Computed values

Task: estimate the r2SCAN result for Ca2CrNbO6 (space group P2_1/c) (remark: not the ground state).
Answer: electron effective mass 0.77 m_e

Q: What does r2SCAN+rVV10 give for a sheet of GeI2 (space group R-3m) (1 layer)?
A: The electron effective mass is 0.24 m_e.